compound, symmetry, case, method, remark, result
gaseous SeHCl⁺, -, "doublet, cation of: chlorohydridoselenium", ωB97X-D3(BJ), -, distance between Se and H 1.482 Å; distance between Se and Cl 2.055 Å; Cl–Se–H angle 96 deg
gaseous SnCl2(NCMe), -, NCMe: acetonitrile, PBE0-D3(BJ), -, Sn-Cl bond length (central atom to ligand) 2.417 Å; Sn-N bond length (central atom to ligand) 2.507 Å; IAO net atomic charge on the central tin atom 0.77 e; net Bader charge on the Sn center 1.26 e
second transition state in the aqueous oxidation of the Si-Si bond of Si(SiH3)2(OH)-SiH3 (a cluster model of silicon) by peracetic acid with HF, -, "3 further explicit waters, etchant at 1 mol/L, its parts already together, multistep oxidation; at this point: Si-O forms, Si-Si breaks and O-O breaks", ωB97M-V/SMD//B3LYP-D4, -, Si(central)–Si(leaving) Wiberg index 0.79; IAO net charge q(Si) of the central atom 0.74 e; leaving-silicon IAO charge 0.32 e
cubic AsB, "F-43m, No. 216", "Zr_B defect, 1×10²⁰ cm⁻³ defects in the +1 charge state, Zr displaced from the lattice site on relaxation, without phonon–carrier scattering", HSE06 (partly with r²SCAN force constants) + T-matrix and Boltzmann transport, "the same calculation in r2SCAN missed its lab check on dopants that give free carriers; from a small supercell, whose images affect the defect strongly", average inverse relaxation time for phonon-defect scattering at 1.5 THz 1.1 ns⁻¹; average inverse relaxation time for phonon-defect scattering at 2 THz 4.3 ns⁻¹; average inverse relaxation time for phonon-defect scattering at 3 THz 100 ns⁻¹; average inverse relaxation time for phonon-defect scattering at 4 THz 160 ns⁻¹; average inverse relaxation time for phonon-defect scattering at 6 THz 98 ns⁻¹; average inverse relaxation time for phonon-defect scattering at 8 THz 99 ns⁻¹
rutile O2Sn, -, "(N_O + V_O) complex, lowest-energy configuration for each charge state", DD-r²SCAN, the supercell may bias an open shell's anisotropy; not checked against measurements, "minimum principal component of the elastic dipole tensor, charge state +2, Fermi level at the valence band maximum (positive for expansion) -5.4 eV; elastic dipole P_mid (intermediate eigenvalue, positive for outward expansion of the crystal), charge +2, EF = VBM 11.2 eV; largest eigenvalue of the defect force-dipole tensor at charge +2, with the Fermi level at the valence band edge (positive when the defect expands the lattice) 13.4 eV"
reactant complex of the gas-phase protolysis Ir(MeCp)(cod) + HCl → Ir(cod)Cl + MeCpH, -, "singlet; MeCpH: 1-methylcyclopentadiene, cod: 1,5-cyclooctadiene", PW6B95-D3(BJ)//ωB97X-D3(BJ), not checked against measurements, enthalpy at 298 K with respect to the infinitely separated reactants -31.3 kJ mol⁻¹
Cl⁻ + InI2 dissociation channel of isolated InClI2⁻, -, -, ωB97M-V//ωB97X-D3(BJ), not checked against measurements, D(0 K) 2.49 eV
α-cristobalite SiO2(101) surface with 4.9 Si-CH3 groups per nm², -, "surface C atom (bonded to 3 H, and to N of the adsorbate; 2.3 Å above the adsorbate-free surface's top heavy atom) beside reacted Sn(NMe2)4 (split into C7H21N3Sn (with CH3 from the slab, with no bond to the surface) and C2H6N (on Si)), adsorbed at a surface density of 0.61 × 10¹⁴ per cm²", r²SCAN ΔSCF on r²SCAN+rVV10 geometries, "its lab check passed, but had no case like this; other products may be lower", "C 1s binding energy (referenced to the vacuum level of the adsorbate-free surface, calibrated to one measured line) 290.95 eV"